compound	symmetry	theory	result
monoclinic Ba2UBe2P4	C2/m	DFT (r2SCAN)	mean Bader charge (Ba) 1.32 e; mean Bader charge (U) 1.78 e; mean Bader charge (Be) 1.58 e; mean Bader charge (P) -1.89 e
trigonal Mg2CdO3	P-3m1	hybrid DFT (HSE06)	theoretical least direct gap 3.81 eV; theoretical band gap with spin-orbit coupling 3.65 eV
tetragonal PtCrSnO6	P42nm	DFT (r2SCAN)	shear modulus 97.4 GPa; Young's modulus 257 GPa; Poisson ratio 0.32; density 7.88 g/cm³; hydrostatic bulk modulus 234 GPa; universal anisotropy index 2.2
triclinic CrV2O6	P-1	r²SCAN+U	elastic constant (C11) 141 GPa; elastic constant (C12) 57.2 GPa; elastic constant (C13) 55.3 GPa; elastic constant (C22) 155 GPa; elastic constant (C23) 45.5 GPa; elastic constant (C33) 141 GPa
monoclinic Ba2ZnGe	P21/m	DFT (r2SCAN)	electrons per atom (filled shells, Ba 5p) 6.0; band centre from the Fermi level (filled shells, Ba 5p) -14.24 eV; electrons per atom (filled shells, Zn 3d) 10; band centre from the Fermi level (filled shells, Zn 3d) -7.35 eV; electrons per atom (filled shells, Ge 4s) 1.8; band centre from the Fermi level (filled shells, Ge 4s) -7.81 eV
rhombohedral VHSeS	R3m	r²SCAN+rVV10	electron mass (in the ab plane) 0.97 m_e; electron mass (along c) 1.1 m_e
tetragonal RbMg2Cd2Sb3	P-4m2	r²SCAN+rVV10	distance to the next valence band 0.00 eV
monoclinic Li3NdBi2S6	C2/m	DFT (r2SCAN)	energy of formation -1.2 eV per atom
monoclinic Sc6ON5	C2/m	DFT (r2SCAN)	energy of formation -2.4 eV per atom
orthorhombic Th3Ni4Si4	Immm	DFT (r2SCAN)	interband ε2 (3 eV) 14; interband ε2 (5 eV) 11
LuCoO2	R-3m	r²SCAN+U	theoretical least direct gap 1.81 eV
cubic CaPd3O4	Pm-3n	DFT (r2SCAN)	interband ε2 (0.5 eV) 19; interband ε2 (0.75 eV) 7.6; interband ε2 (1 eV) 6.7; interband ε2 (1.25 eV) 14; interband ε2 (1.5 eV) 12; interband ε2 (2 eV) 11
tetragonal MoCr3Rh4	I4/mmm	DFT (r2SCAN)	largest spin moment within a sphere 2.94 μB
monoclinic TiAu3Zn	C2/m	DFT (r2SCAN)	net moment 0.3 μB per atom
C11H16ClNO2	P-1	r²SCAN+rVV10	electron density of states mass 20 m_e; effective density of conduction states at 300 K 2.3e+21 per cm³; distance to the next conduction band 0.00 eV; hole mass 5.8 m_e; hole density of states mass 7.4 m_e; effective density of valence states at 300 K 5e+20 per cm³
monoclinic Cu2CrTe3	C2/m	DFT (r2SCAN)	states at Fermi level with spin-orbit coupling 0.34 per eV per atom
monoclinic LiGa(NH2)4	P21	r²SCAN+rVV10	electrons per atom (filled shells, Ga 4s) 0.8; band centre from the valence band top (filled shells, Ga 4s) -7.24 eV; electrons per atom (filled shells, Ga 4p) 1.0; band centre from the valence band top (filled shells, Ga 4p) -3.06 eV; electrons per atom (filled shells, N 2p) 4.4; band centre from the valence band top (filled shells, N 2p) -3.20 eV
RbBiCrCl6	C2	hybrid DFT (HSE06)	theoretical least direct gap 3.20 eV; theoretical band gap with spin-orbit coupling 2.97 eV
tetragonal LaYPd5Ga2	P4/mmm	DFT (r2SCAN)	interband ε2 (3 eV) 9.5; interband ε2 (5 eV) 7.0
hexagonal Sc3FeGa3Ge2	P-62m	DFT (r2SCAN)	mean Bader charge (Sc) 1.52 e; mean Bader charge (Fe) -0.76 e; mean Bader charge (Ga) -0.24 e; mean Bader charge (Ge) -1.54 e
monoclinic Ag3O2(CO3)2	P21/c	DFT (r2SCAN)	energy above hull 55 meV/atom; cohesive energy 4.28 eV/atom; density 4.57 g/cm³
tetragonal Sr2Cu3Zn5	P-4m2	DFT (r2SCAN)	field gradient Vzz (Sr) 1.20 ×10²¹ V/m²; field gradient's asymmetry (Sr) 0.05; quadrupole coupling size (Sr) 8.83 MHz; highest NQR line (Sr) 1.47 MHz
orthorhombic La2Cu2Au3	Cmcm	DFT (r2SCAN)	permittivity at 633 nm (ε1) -6.3; permittivity at 633 nm (ε2) 14
monoclinic C12H11N3O	P21	r²SCAN+rVV10	nearest neighbours (H–N) 1.01 Å; nearest neighbours (C–H) 1.08 Å; nearest neighbours (O–N) 1.26 Å; nearest neighbours (N–N) 1.28 Å; nearest neighbours (C–N) 1.37 Å